First-principles data

Task: estimate the SevenNet-l3i5 (machine-learned potential) result for the Ge2STe(010) surface (No. 8) (slab thickness = 12.1 Å).
Answer: surface formation energy 0.24 J m⁻²

Q: What does PBEsol give for an Au-on-Ni substitution (Au_{Ni}) (next to 8 Ni and 4 Pt) in FePtNi6 (No. 123) (8.33% Au-doped)?
A: The N(E) within ~0.4 eV of EF is 1.153 states/eV per atom, the spin polarisation of the electronic states near the Fermi level is -45.41 %, the total spin moment ms of the cell is 12.57 μ_B and the maximum local spin moment is 2.818 μ_B.

Task: estimate the LDA result for a neutral In-on-Ga antisite (In_{Ga}) in InGaS2 (No. 187) (32 atoms per supercell, pure elements as reference) (remark: doubtful: it includes the strain energy of another functional's geometry).
Answer: formation enthalpy 0.16 eV

Q: What does PET-OMat-S (machine-learned potential) give for the Fe3Co2Ni(010) surface (No. 65) (slab thickness = 5.8 Å)?
A: The surface formation energy is 2.38 J m⁻².